Simulation summary

We ran HSE on TaMo2Pt [P42/mmc] and found that its calculated VBM–CBM gap is 0.0 eV.

We ran HSE on rhombohedral Mg2LuNbO6 [R3] and found that its calculated VBM–CBM gap is 5.4 eV.

We ran r²SCAN on orthorhombic VAu [Cmmm] and found that its calculated VBM–CBM gap is 0.0 eV.

When NaCdTeI [R3m] is calculated with DFT-LDA, the calculated VBM–CBM gap is 1.1 eV.

When GaAl2P2Sb [I-4m2] (+3% biaxial strain in the (001) plane, other dimensions held) is calculated with MS2, the calculated VBM–CBM gap is 1.4 eV.

When trigonal BaCaAg2P2 [P-3m1] is calculated with HSE, the calculated VBM–CBM gap is 0.6 eV.

We ran HSE on tetragonal AgCuHgGeSe4 [I-4] (+1% biaxial strain in the (100) plane) and found that its calculated VBM–CBM gap is 0.4 eV.

When SrPdGe3 [I4mm] is calculated with HSE, the calculated VBM–CBM gap is 0.0 eV. In the lab, it shows a band gap of 0 eV (BaNiSn3 type, a metal, no gap).